Sn2Si5C4Ge3 (R3m) | DFT-LDA | DOS near E_F (about ±0.4 eV) 0.187 states/eV per atom
In2Au4SbBi (No. 66) | HSE06 hybrid DFT (remark: doubtful) | DOS near E_F (about ±0.4 eV) 0.367 states/eV per atom
VSn2PtSe8 (No. 156), uniaxial [0001] strain of +1.6%, laterally clamped | DFT (PBEsol) | DOS near E_F (about ±0.4 eV) 0.365 states/eV per atom | spin polarization P close to the Fermi level 57.65 % | highest spin magnetic moment among all atomic sites 1.913 μ_B
Ca2CrP3 (P-1), -3% biaxial strain in the (001) plane | DFT (PBEsol) | DOS near E_F (about ±0.4 eV) 0.500 states/eV per atom | strain energy E_s 9.428 meV/atom | average in-plane stress (tensile positive) -2.767 GPa
Mg4La2AuAg (Amm2), Amm2 order with 67% unlike pairs | HSE06 hybrid DFT | DOS near E_F (about ±0.4 eV) 0.487 states/eV per atom
Y4CoNi3Ga8 (Cm) | r2SCAN meta-GGA | DOS near E_F (about ±0.4 eV) 0.483 states/eV per atom
TaNb7N4 (No. 156) | HSE06 hybrid DFT | DOS near E_F (about ±0.4 eV) 0.340 states/eV per atom
Fe8Li3ZnGe4 (No. 139) | HSE06 hybrid DFT (remark: doubtful: the cell isn't fully relaxed) | DOS near E_F (about ±0.4 eV) 0.304 states/eV per atom | spin polarization P close to the Fermi level -11.01 % | highest spin magnetic moment among all atomic sites 3.280 μ_B
Ag8In3Sn (No. 160), +1% [0001] uniaxial strain | rev-vdW-DF2 | DOS near E_F (about ±0.4 eV) 0.353 states/eV per atom
Ru3CoCu6Al2 (No. 8), +4.5% [010] uniaxial strain | DFT (PBEsol) | DOS near E_F (about ±0.4 eV) 0.731 states/eV per atom | spin polarization P close to the Fermi level -20.43 % | highest spin magnetic moment among all atomic sites 1.579 μ_B | strain energy E_s 6.807 meV/atom | axial stress under uniaxial loading (tensile positive) 4.367 GPa
Ta2CrGe3C6 (No. 156), fixed Ta2TiGe3C6 cell | HSE06 hybrid DFT | DOS near E_F (about ±0.4 eV) 0.166 states/eV per atom | spin polarization P close to the Fermi level 12.12 % | highest spin magnetic moment among all atomic sites 2.469 μ_B
Hf8Ir4As3P (No. 8) | r2SCAN+rVV10 | DOS near E_F (about ±0.4 eV) 0.507 states/eV per atom
W2CoIr (No. 51), -1.5% biaxial strain parallel to (010) | optPBE-vdW | DOS near E_F (about ±0.4 eV) 0.776 states/eV per atom
Ti3VS3Se5 (P3m1) | r2SCAN+D3(BJ) (remark: doubtful: the average over energy may be far from the value at the Fermi level itself, and can even change the other way) | DOS near E_F (about ±0.4 eV) 0.344 states/eV per atom
Ti4Ru2NiAl9 (No. 99) | BEEF-vdW | DOS near E_F (about ±0.4 eV) 0.723 states/eV per atom
Ba3Sr3SnPb2Ge3 (No. 5) | HSE06 hybrid DFT | DOS near E_F (about ±0.4 eV) 0.309 states/eV per atom